DFT results

Crystal & Symmetry & System & Method & Remark & Result \\
\hline
aqueous HO$_2$⁻ etch step that breaks the Si-O bond of the SiO$_2$ model cluster SiF$_3$-OSi(OH)$_3$ but not the etchant's O-O bond & - & 3 additional explicit water molecules, 1 M etchant, associative mechanism & ωB97M-V/SMD//B3LYP-D4 & this method missed its lab check & electronic energy of INT3 (adduct) relative to the separated reactants -137.8 kJ mol⁻¹; electronic energy of the fourth transition state relative to the separated reactants (2 H transfers) -103.6 kJ/mol; ΔE(INT4, adduct) vs. separated reactants -106.7 kJ mol⁻¹; electronic energy of adduct intermediate I5 measured from the separated-reactant limit -118.9 kJ mol⁻¹; electronic energy of the sixth transition state relative to the separated reactants (Si-O breaks) -111.7 kJ/mol; electronic energy of the product complex relative to the isolated reactants -138.3 kJ mol⁻¹ \\
CoSi & P213 & interstitial B & RPBE & not checked against measurements; may not be converged with the cell's size & ΔE$_f$ relative to the most stable B site (Co-rich limit set by E$_f$ = 0 for a native defect) 2.58 eV; ΔE$_f$ relative to the most stable B site (Si-rich limit set by E$_f$ = 0 for a native defect) 0.85 eV; defect formation energy relative to the lowest-energy B site, with chemical potentials halfway between their extremes 1.72 eV \\
gaseous Hf(NEtMe)3 & - & name: tris(ethylmethylamido)hafnium & ωB97X-D3(BJ) & - & stockholder (Hirshfeld) charge on Hf 0.46 e; least positive Hirshfeld charge on one ethylmethylamido ligand -0.16 e; most positive Hirshfeld charge on one ethylmethylamido ligand -0.15 e; Hirshfeld spin population on the Hf atom 0.85; lowest Hirshfeld spin population on one ethylmethylamido ligand 0.04; highest Hirshfeld spin population on one ethylmethylamido ligand 0.05 \\
reaction MoF$_5$* + B* → MoF$_4$* + BF* on Mo(110) precovered with 23.2 B per nm² & - & lateral cell area: 1.12 nm² & r2SCAN+rVV10//rev-vdW-DF2 & the same calculation in rev-vdW-DF2 missed its lab check on clean surfaces' barriers; an adsorbed state may be short-lived; a ligand has nearly left the adsorbed molecule; the barrier may be too high, as the path starts above the reactants' lowest state; only an estimate, as no saddle converged & reverse E$_a$ relative to isolated adsorbed products 2.93 eV \\
amorphous multicomponent oxide with In, Ga and Zn cations in a mole ratio of 1:1:2 & - & Ga atom (bonded to 4 O; to 5 O without the defect; 3.62 Å from the defect) at interstitial H (charge +1; as a hydroxyl; nearest metals Ga at 2.3 Å, Zn at 2.4 Å, Ga at 2.7 Å, Zn at 2.9 Å and Ga at 3.6 Å) & HSE06 on r2SCAN geometries & such values missed their lab check; a learned potential made the glass & ⁷¹Ga QCC (C_Q) -14.0 MHz \\
amorphous InGaZnO4 with 6.9 OH per nm² & - & reaction [C4H9S]* + HfCl4 → Cl* + [C4H9S]HfCl3 at a full inhibitor layer of butanethiol (bound by BuSH + OH* → C4H9S* + H2O; 5.2 per nm²), 1.16 nm² cell, gas at 10 Pa & transition-state theory on r2SCAN+rVV10 & not checked against measurements; in the adsorbed product the ligand only bridges to the surface; one patch of a glass that a learned potential made; the separated products may be too high; the slab has a lower form; with estimated vibrations & activation energy from the local Arrhenius slope for gaseous product desorption at 250 °C 1.33 eV; log10(ν$_{des}$ / s⁻¹) of the gaseous product at 250 °C 21.5; common logarithm of k$_{des}$ in s⁻¹ for the volatile product at 250 °C 8.7 \\
wurtzite Al$_{0.67}$Sc$_{0.33}$N doped with 16.7% Ga on the cation sites & - & (0001) layer biaxially strained by 0%, one Al$_{24}$Sc$_{16}$Ga$_8$N$_{48}$ quasirandom cell, no configurational averaging & r2SCAN+rVV10 & - & effective CN of Al 4.0; mean bond length at Al sites 1.905 Å; effective CN of Sc 4.0; mean bond length at Sc sites 2.075 Å; effective CN of Ga 4.0; mean bond length at Ga sites 1.964 Å \\
amorphous SiO$_2$ film surface with an areal OH density of 4.1/nm² & - & reaction O-[C4H12NSi]* + Hf(OiPr)4 → O-Hf(OiPr)3* + [C4H12NSi]OiPr (Hf(OiPr)4 = tetraisopropoxohafnium) at a full inhibitor layer of bis(dimethylamino)dimethylsilane (bound by SiMe2(NMe2)2 + H* → SiC4H12N* + C2H7N; 2.1 per nm²), slab cell with a surface area of 1.45 nm² & rev-vdW-DF2//r2SCAN+rVV10 & not checked against measurements; one patch of a glass that a learned potential made; the slab has a lower form & reaction energy with the products still adsorbed, referenced to the separated reactants 0.42 eV; energy of the separated products relative to the separated reactants -0.24 eV \\
the reaction Ni(CH2CHCH2)(Cp)* → Ni(CH2CHCH)(Cp)* + H* on Ni(111) & - & - & harmonic transition-state theory on optB88-vdW//rev-vdW-DF2 & the same calculation in rev-vdW-DF2 missed its lab check on barriers; the barrier may be too low, as DFT didn't follow the whole path & log10 of the forward rate coefficient in s⁻¹ at 200 °C 7.8; log10 of the forward rate coefficient in s⁻¹ at 300 °C 8.6; log10 of the forward rate coefficient in s⁻¹ at 400 °C 9.2; log10 of the reverse reaction rate per site in s⁻¹ at unit coverages and 300 °C -4.9; log10 of the fraction of gas-phase collisions with the surface that lead to reaction at 300 °C -0.1 \\
germanium dangling bond back-bonded to three germanium atoms near the interface of GeO$_2$ with Ge(001) & - & distance from interface 2 into the Ge: 1.5 Å & hybrid DFT (HSE06) & one site in one model & integrated spin density in charge state +1 0.00 Bohr magnetons; nearest-neighbor distance of the Ge atom, to Ge, charge state +1 2.404 Å; q$_{IAO}$(Ge), charge state +1 0.18 e \\
post-reaction complex of the ligand exchange TaBr$_5$ + AlI$_3$ → TaBr$_4$I + AlBrI$_2$ in the gas phase & - & spin singlet & ωB97X-D3(BJ) & - & distance between the Al and Br atoms that become bonded in the reaction 2.38 Å; Mayer bond order for the aluminum–bromine bond established in the course of the reaction 0.74 \\
amorphous InGaZn$_4$O$_7$ with an amorphous Al$_2$O$_3$ overlayer & - & Al atom (bonded to 4 O at 1.77 to 1.89 Å; 1.3 Å from the defect's centre; 2.1 Å into the amorphous Al2O3 from the interface) at an O vacancy with added 2 H (charge +2; 1.4 Å into the amorphous Al2O3 from the interface) in a stack & HSE06 ΔSCF & atoms' shifts narrowly missed their lab check; one small model of the interface; includes a wider rearrangement of the stack; the frozen core made Al's shifts 12% off in test molecules & Al 2p binding energy shift relative to the average inside the defect-free amorphous Al$_2$O$_3$ 1.16 eV \\
a free-standing (-111) film of 5 cation layers cut from monoclinic (P21/c) HfO2 & - & with 1 × (3 O replaced by 2 N) on each face per 44 Å² cell & one-shot HSE06 on r2SCAN+rVV10 orbitals and geometries & not checked against measurements; the k-mesh can miss a band edge & electron affinity from the bulk CBM, averaged over both surfaces 1.91 eV \\
a regular Si-O bond near the interface of HfO2/SiO2 on Si(001) & - & 1.7 Å into the amorphous SiO2 from interface 1, the upper (001) face of Si against SiO2, total charge 0, reaction: among the atoms of Si-O + H2O, a step that breaks Hf-O and O-H and forms O-H and Si-O & HISS & one path at one site in one model; an end point may not be fully relaxed; not checked against measurements & energy difference between final and initial states, E$_f$ − E$_i$ 2.53 eV \\
hydroxylated (0001) surface of α-Al$_2$O$_3$ with a bridging OH density of 15.3 nm⁻² & - & reaction O-H* + SiH2(NHtBu)2 → O-SiH2(NHtBu)* + tBuNH2 (first ligand exchange), lateral cell area of 1.37 nm² & transition-state theory on ωB97M-V//r2SCAN+rVV10 & r2SCAN+rVV10 missed its lab check on barriers; a higher saddle may lie on the way & common logarithm of the rate constant in s⁻¹ for the adsorbed reactant to cross the barrier at 100 °C -2.1; common logarithm of the rate constant in s⁻¹ for the adsorbed reactant to cross the barrier at 200 °C 0.9; common logarithm of the rate constant in s⁻¹ for the adsorbed reactant to cross the barrier at 300 °C 2.9; common logarithm of the rate constant in s⁻¹ for the adsorbed reactant to cross the barrier at 400 °C 4.2 \\
splitting of surface-bound SiOC(CH$_3$)(CHC(CH$_3$)(O)) into surface-bound acac and one Si adatom on the (111) face of Rh & - & acac: acetylacetonate & rev-vdW-DF2 & not checked against measurements & reaction energy for separately adsorbed reactants and products 0.29 eV \\
nitrogen substituting for oxygen in amorphous gallium zinc oxide with Ga:Zn = 2:1 & - & O position with first-shell Ga at 1.85, 1.92 Å and Zn at 2.20, 2.24 Å in the undefected host, E$_F$ at the CB minimum, (1/2)N$_2$ and (1/2)O$_2$ as energy references & DD-PBE0 & a learned potential made the glass; not checked against measurements, and a related check on crystals missed; one site in one model; may include the glass's own relaxation & energy of formation for charge state +1 7.03 eV; energy of formation for charge state -1 2.94 eV \\
bare Ru(0001) & - & C atom (in CH3; bonded to 3 H, and to 3 Ru of the surface) of reacted SiMe3(NHSiMe3) (split into C5H16NSi2 (on Ru) and CH3 (on Ru)), coverage 0.99 per nm² & r2SCAN ΔSCF on r2SCAN+rVV10 geometries & not checked against measurements; other products may be lower & core-level C 1s binding-energy shift (relative to C bonded to 3 H and Si in gaseous SiMe3(NHSiMe3), after adding the adsorbate-free surface's work function) -0.06 eV; initial-state part of the C 1s shift (relative to C bonded to 3 H and Si in gaseous SiMe3(NHSiMe3), after adding the adsorbate-free surface's work function) 3.27 eV; final-state (screening) part of the C 1s shift (relative to C bonded to 3 H and Si in gaseous SiMe3(NHSiMe3), after adding the adsorbate-free surface's work function) -3.33 eV \\
ring opening of cyclic C6* to a C6* chain on the Ir(211) surface & - & chain-C6: a chain of bare carbon atoms, ring-C6: a ring of bare carbon atoms & RPBE//rev-vdW-DF2 & not checked against measurements & reaction energy for separately adsorbed reactants and products -1.23 eV \\
amorphous-phase ZrSi$_2$ & - & prepared by the melt-quenching technique & DFT-PBEsol & a learned potential made the glass & min. Zr–Zr NN distance 2.94 Å; minimum Zr–Si pair distance r$_{min}$ 2.55 Å; min. Si–Si NN distance 2.29 Å \\
Ti_Si substitutional defect at the (131) twin boundary in C54-type TiSi$_2$ & - & most stable site, one antisite atom per 0.73 nm², with a the shortest axis and c the longest & DFT (r2SCAN) & - & shortest Ti-Si interatomic distance around the antisite 2.47 Å; nearest-neighbour Ti-Ti distance of the antisite atom 2.75 Å; Bader charge of the antisite Ti atom 1.12 e; Hirshfeld local moment of the Ti antisite 0.00 Bohr magnetons; V$_{Voronoi}$ of the Ti antisite atom 15.0 Å³ \\
O vacancy with added F near the amorphous Al$_2$O$_3$/amorphous InGaZnO$_4$ interface & - & depth in a-InGaZnO$_4$ = 1.5 Å, relative to interface 1 & hybrid DFT (HSE06) & one site in one model; shallow levels aren't counted & q for E$_{VBM}$ ≤ E$_F$ ≤ E$_{CBM}$ in a-InGaZnO$_4$ 1 e \\
an isolated pair of neutral He and Bi atoms & - & lowest electronic state found, spin-unrestricted & scalar-relativistic LDA & unlike r2SCAN's & excess of α over β electrons at an interatomic distance of 2 Å 1 \\
Cl⁺ fragment ion production via e⁻ + BFCl$_2$ → BFCl + Cl⁺ + 2e⁻ in the gas phase & - & - & PBE0-D3(BJ)//ωB97X-D3(BJ) & not checked against measurements & thermochemical threshold at 0 K 18.07 eV \\
gas-phase dissociation ZnMe(CH2Ph)⁻ → Zn(CH2Ph)⁻ + CH3 & - & - & ωB97M-V//ωB97X-D3(BJ) & not checked against measurements; the ion is at best metastable & dissociation energy at 0 K 1.56 eV \\
HfZrO$_4$ & Pc & H$_\text{i}$ migration, an ordered alloy, path: the lowest for long-range travel along one line, charge -1 & hybrid DFT (HSE06) & a rival form or path lies close; not checked against measurements & ΔV$_m$ (> 0 if the migration barrier rises under compression) -1.7 Å³; rate of change of the diffusion barrier with equibiaxial tensile strain in the (001) plane 112 meV/%; strain derivative of the migration barrier for uniaxial stress along [100] (tensile strain positive) -11 meV/% \\
dissociation of adsorbed SiClF$_3$ into adsorbed SiClF$_2$ and an adsorbed F atom on Si-terminated MnP-type RhSi(011) (axes b < a < c) & - & - & r2SCAN+rVV10//rev-vdW-DF2 & the same calculation in rev-vdW-DF2 missed its lab check & forward activation barrier from the adsorbed reactant 0.73 eV; E$_{TS}$ − E(gas-phase reactant) 0.36 eV \\
orthorhombic Ta$_3$N$_5$ & - & interstitial cobalt atom (Co$_\text{i}$) & hybrid DFT (HSE06) & - & d$_{NN}$(Co–N) at q = +2 2.20 Å; d$_{NN}$(Co–N) at q = +1 2.02 Å \\
Ta$_2$N & P$\bar{3}$1m & F bound to the N vacancy, most stable N vacancy site, F with 4 Ta and 2 N neighbors & DFT (r2SCAN) & - & shortest F-Ta interatomic distance 2.06 Å; shortest F-N interatomic distance 2.50 Å; shortest distance from F to the ideal lattice position of a remaining Ta atom 1.83 Å; distance from F to the nearest N vacancy 1.9 Å \\
electron-impact ion-pair formation from gas-phase HfCl(OH)$_2$ yielding HfCl(OH)⁺ and OH⁻ & - & - & B2GP-PLYP-D3(BJ)//ωB97X-D3(BJ) & not checked against measurements & thermochemical threshold at 0 K 10.88 eV \\
gas-phase reaction SnH3(NiPr2) → SnH3 + NiPr2 & - & - & ωB97M(2)//PBE0-D3(BJ) & not checked against measurements & DH_298 (bond dissociation enthalpy) 252.4 kJ mol⁻¹ \\
CH$_2$CH* → C$_2$H$_2$* + H* on the Sc/Si-terminated ScSi(010) surface (lattice constants c < a < b) & - & - & rev-vdW-DF2 & this method missed its lab check & forward activation barrier from the adsorbed reactant 1.08 eV \\